rhombohedral Bi2Te3 (space group R-3m) | r2SCAN's bands fitted to HSE06's (with spin-orbit coupling) | energy gap E_g of the band structure used, at the HSE06+SOC level: 0.09 eV
SnAlGaTe (space group Cc) | r2SCAN's bands fitted to HSE06's (with spin-orbit coupling) | energy gap E_g of the band structure used, at the HSE06+SOC level: 1.04 eV
TlLaSe2 (space group R-3m) | r2SCAN's bands fitted to HSE06's (with spin-orbit coupling) | energy gap E_g of the band structure used, at the HSE06+SOC level: 2.05 eV
Zn3Te2Se (space group Cc) | r2SCAN's bands fitted to HSE06's (with spin-orbit coupling) | energy gap E_g of the band structure used, at the HSE06+SOC level: 1.99 eV
AlZnSbTe (space group R3m) | r2SCAN's bands fitted to HSE06's (with spin-orbit coupling) | energy gap E_g of the band structure used, at the HSE06+SOC level: 1.91 eV
In2SrN2 (space group R-3m) | r2SCAN's bands fitted to HSE06's (with spin-orbit coupling) | energy gap E_g of the band structure used, at the HSE06+SOC level: 1.07 eV
AcAs (space group Fm-3m), temperature: 300, bands: hse06, carriers: holes, doping: 19 | r2SCAN's bands fitted to HSE06's (with spin-orbit coupling) | energy gap E_g of the band structure used, at the HSE06+SOC level: 0.27 eV
half-Heusler RhScTe, temperature: 600, bands: hse06, carriers: holes, doping: 19 | r2SCAN's bands fitted to HSE06's (with spin-orbit coupling) | energy gap E_g of the band structure used, at the HSE06+SOC level: 0.91 eV
Li2MgHfS4 (space group C2/m), temperature: 600, bands: hse06, carriers: electrons, doping: 19 | r2SCAN's bands fitted to HSE06's (with spin-orbit coupling) | energy gap E_g of the band structure used, at the HSE06+SOC level: 2.16 eV
In2TeSe4 (space group C2/m), temperature: 300, bands: hse06, carriers: electrons, doping: 19 | r2SCAN's bands fitted to HSE06's (with spin-orbit coupling) | energy gap E_g of the band structure used, at the HSE06+SOC level: 1.33 eV
Li2GeS3 (space group Cmc21) | r2SCAN's bands fitted to HSE06's (with spin-orbit coupling) | energy gap E_g of the band structure used, at the HSE06+SOC level: 3.50 eV
wurtzite MgSe | r2SCAN's bands fitted to HSE06's (with spin-orbit coupling) | energy gap E_g of the band structure used, at the HSE06+SOC level: 3.49 eV
AlSb (space group F-43m) | r2SCAN's bands fitted to HSE06's (with spin-orbit coupling) | energy gap E_g of the band structure used, at the HSE06+SOC level: 1.54 eV
double perovskite InBa2SbO6 | r2SCAN's bands fitted to HSE06's (with spin-orbit coupling) | energy gap E_g of the band structure used, at the HSE06+SOC level: 2.62 eV
chalcopyrite SnBeP2, temperature: 600, bands: hse06, carriers: holes, doping: 19 | r2SCAN's bands fitted to HSE06's (with spin-orbit coupling) | energy gap E_g of the band structure used, at the HSE06+SOC level: 1.58 eV
MoTeSe (space group P-3m1) | r2SCAN's bands fitted to HSE06's (with spin-orbit coupling) | energy gap E_g of the band structure used, at the HSE06+SOC level: 0.94 eV
In5P3S3 (space group Cm), temperature: 900, bands: hse06, carriers: electrons, doping: 19 | r2SCAN's bands fitted to HSE06's (with spin-orbit coupling) | energy gap E_g of the band structure used, at the HSE06+SOC level: 1.76 eV
AlLa3S6 (space group Cmc21) | r2SCAN's bands fitted to HSE06's (with spin-orbit coupling) | energy gap E_g of the band structure used, at the HSE06+SOC level: 3.09 eV
UNa2TeO7 (space group Ama2) | r2SCAN's bands fitted to HSE06's (with spin-orbit coupling) | energy gap E_g of the band structure used, at the HSE06+SOC level: 3.63 eV
BaCu2Se2 (space group Pnma) | r2SCAN's bands fitted to HSE06's (with spin-orbit coupling) | energy gap E_g of the band structure used, at the HSE06+SOC level: 1.65 eV
Be2GeSiAs4 (space group I-4) | r2SCAN's bands fitted to HSE06's (with spin-orbit coupling) | energy gap E_g of the band structure used, at the HSE06+SOC level: 1.15 eV
Cu2CdSiSe3S (space group Cm) | r2SCAN's bands fitted to HSE06's (with spin-orbit coupling) | energy gap E_g of the band structure used, at the HSE06+SOC level: 1.64 eV
SnCuY3Se7 (space group P63) | r2SCAN's bands fitted to HSE06's (with spin-orbit coupling) | energy gap E_g of the band structure used, at the HSE06+SOC level: 1.87 eV
CdSbS2Br (space group C2/m) | r2SCAN's bands fitted to HSE06's (with spin-orbit coupling) | energy gap E_g of the band structure used, at the HSE06+SOC level: 2.28 eV